Computed values

initially bare monoclinic HfO2(-111), then modified (O replaced by 2 Br: 0.8 per nm²), recoil ejection of HfBr2 from the surface, kick along the outward normal to the group HfBr2 as a whole with ligands that it shared with its neighbours, which has 5 Hf-O and 3 Br-Hf bonds to the surface and whose Hf lies 1.98 Å below the highest atom, 1.31 nm² cell at 0 K; HSE06 on r2SCAN geometries (remark: not checked against measurements); ΔE for removal of neutral HfBr2 to infinity (all atoms frozen) 19.50 eV